With PBEsol ΔSCF on r2SCAN+rVV10 geometries, we obtain for a C atom (bonded to H, 2 C and Hf; one of 5 alike) of intact adsorbed HfCp(NMe2)3 on fluorinated monoclinic HfO2(-111), with 18.3 F per nm² (coverage 0.76 per nm²) (remark: not checked against measurements; the surface is metastable, as it has a lower form; a bond of the surface opens) a carbon 1s core-electron binding energy shift (ΔCEBE) relative to C bonded to H, 2 C and Hf in tris(dimethylamino)cyclopentadienyl hafnium vapor of 1.18 eV.
With r2SCAN ΔSCF on r2SCAN+rVV10 geometries, we obtain for a C atom (in C3H9O4Si; bonded to 3 H and O; one of 2 alike) of the adsorbed product of the step O-SiMe2(OMe)* + O3 → O-SiMe(OMe)(OOOMe)* (earlier: SiMe2(OMe)2 binds at O-H and loses OMe as MeOH) on low-cristobalite SiO2 (101) facet terminated by single silanols at 4.9/nm² (coverage 0.61 per nm²) (remark: not checked against measurements; the product may have lower forms) a core-level C 1s binding-energy shift (relative to C bonded to 3 H and O in gaseous SiMe2(OMe)2) of 0.04 eV, an initial-state part of the C 1s shift (relative to C bonded to 3 H and O in gaseous SiMe2(OMe)2) of 0.80 eV and a final-state (screening) part of the C 1s shift (relative to C bonded to 3 H and O in gaseous SiMe2(OMe)2) of -0.76 eV.